Simulation summary

Formula & System & Theory & Remark & (+3/+2) charge transition level above the VBM of 4H-SiC [eV] \\
\hline
an O vacancy with added H near the interface of SiO2 on the polar faces of 4H-SiC & 0.9 Å into the amorphous SiO2 from interface 1, the Si face, (0001), of 4H-SiC against SiO2 & HISS & one site in one model; a metastable level in HSE06; the passivant doesn't stay bonded at the defect; the same calculation in HSE06 missed its lab check & 1.05 \\